Simulation summary

HSEsol gives tantalum at the zirconium position (Ta_Zr) in ZrAg₂ [No. 139] (1/9 substitution) an electronic DOS in a window of about ±0.4 eV centered on the Fermi energy of 0.335 states/eV per atom.